We ran mBEEF on SnPbSeTe (I-4m2) (remark: doubtful: it includes the strain energy of another functional's geometry) and found that its formation energy is -0.34 eV atom⁻¹.
We ran rMS-RPBEl on Y$_{3}$Pd$_{2}$In$_{3}$ (P$\bar{6}$2m, #189) (-0.8% biaxial strain in the (0001) plane) and found that its atomic volume is 23.4 Å^3/atom.